Simulation summary

When S on N's site in beta-Si3N4 (space group P63/m) (charge -2, spin 1/2, on the N site with 3 Si at a mean 1.74 Å, about C1 symmetry) is calculated with PBEsol on HSE06 geometries (remark: this charge is never the stable one), the total nitrogen spin population is 0.25 electrons, the total sulfur spin population is 0.13 electrons and the total silicon spin population is 0.62 electrons.